Calculated properties

Calculations on the (001) surface of CdBaS2 (Pnma) (20.7 Å film) with PBEsol yield an average nearest-neighbor distance of 2.639 Å, a distance between the top and bottom atomic planes of the slab of 19.92 Å and a smallest interatomic separation of 2.447 Å.

With r2SCAN, we obtain for the (001) surface of Mg4Pt2Ga3 (C2/m) (10.9 Å film) an average nearest-neighbor distance of 2.614 Å, a distance between the top and bottom atomic planes of the slab of 9.424 Å and a smallest interatomic separation of 2.550 Å.

Calculations on a slab cut parallel to the (11-20) plane of VTi2WC4 (about 8 Å thick, with Hf for the outermost Ti) with PBEsol yield an average nearest-neighbor distance of 2.048 Å, an out-of-plane distance between the outermost atoms of 6.257 Å and a shortest interatomic distance between a substituted site and the remainder of the film of 2.135 Å.

Calculations on the (110) surface of Zr2ZnIn (P4/mmm) (6.4 Å film) with r2SCAN yield an average nearest-neighbor distance of 2.946 Å, a distance between the top and bottom atomic planes of the slab of 4.714 Å and a smallest interatomic separation of 2.863 Å.